Calculated properties

According to r2SCAN-D4//ωB97X-D3(BJ), F⁻ production by DEA to gas-phase InF(NH2)2 with In(NH2)2 as the neutral fragment (remark: not checked against measurements) has a 0 K thermochemical threshold energy of 1.50 eV. At the PBE0-D3(BJ)//ωB97X-D3(BJ) level, the gas-phase dissociative ionization e⁻ + SH(NEtMe) → SH⁺ + NEtMe + 2 e⁻ (remark: not checked against measurements) shows a 0 K thermochemical threshold energy of 12.77 eV. At the r2SCAN-D4//ωB97X-D3(BJ) level, the gas-phase dissociative ionization e⁻ + Ru(cod)(CO)3 → Ru(cod)(CO)2⁺ + CO + 2 e⁻ (cod: 1,5-cyclooctadiene) (remark: not checked against measurements) shows a 0 K thermochemical threshold energy of 8.08 eV. At the r2SCAN-D4//ωB97X-D3(BJ) level, the gas-phase dissociative electron attachment e⁻ + HfPhCl3 → HfCl3⁻ + Ph (remark: not checked against measurements) shows a 0 K thermochemical threshold energy of 2.52 eV.